| Compound | Space group | System | Method | Surface formation energy [J/m2] |
|---|---|---|---|---|
| calcium cobalt oxide (Ca4CoO6) | R-3c, rhombohedral | (11-20) surface plane | r2SCAN+rVV10 | 1.23 |
| calcium dodecaboride | Fm-3m, cubic | (110) surface plane | r2SCAN+rVV10 | 2.45 |
| yttrium copper silicide (YCu4Si2) | Cmmm, orthorhombic | (151) surface plane | r²SCAN | 1.53 |
| C54 titanium digermanide | - | (131) surface plane | r²SCAN | 1.32 |
| hafnium niobium boride (HfNbB3) | Cmcm, orthorhombic | (170) surface plane | r²SCAN | 3.16 |
| tin vanadium oxide (SnVO4) | Cmmm, orthorhombic | (010) surface plane | r²SCAN | 0.90 |
| ordered PbIn1.875Ga0.125O5 | Cm, monoclinic | (010) surface plane | r²SCAN | 0.81 |
| niobium gallium carbide (Nb4Ga2C) | F-43m, cubic | (100) surface plane | r²SCAN | 2.44 |